Calculated properties

TiAlC2 in P4/mmm; PBEsol; ΘD (elastic) 799.8 K
Al5NbTi2 in Pmmm; PBEsol; ΘD (elastic) 579.9 K
CuIr4Ta3 in Pmmm; HSE06; ΘD (elastic) 311.3 K
Ag2MgSiTe4 in I-4; HSE06; ΘD (elastic) 178.8 K